DFT results

With LDA, we obtain for a neutral Nb-on-Ta antisite in Li2TaNbO6 [R3] (40-atom cell) a calculated largest spacing between adjacent energy levels near the Fermi level of 3.467 eV and a calculated energy gap between occupied and unoccupied states of 3.467 eV.
Calculations on Sb substituting for Sn in SnGe [R-3m] (1 in 14) with PBEsol yield a unit cell dimension a of 4.323 angstrom, a c-axis lattice parameter of 21.43 angstrom, an average bond length at the dopant site (4 nearest neighbors) of 2.763 angstrom and a volume change per atom of 0.428 %.
Calculations on SnSi6C7 [R3m, No. 160] with GFN1-xTB (tight binding) yield a K_0 of 201 GPa.
Calculations on the (100) surface of ordered Hf0.2Zr0.8O2 [I4/m, No. 87] (8.0 Å slab) with PBEsol yield an average nearest-neighbor distance ⟨d_NN⟩ of 2.008 angstrom, a z_max − z_min of the slab's atomic positions of 7.396 angstrom and a minimum nearest-neighbour distance of 1.936 angstrom.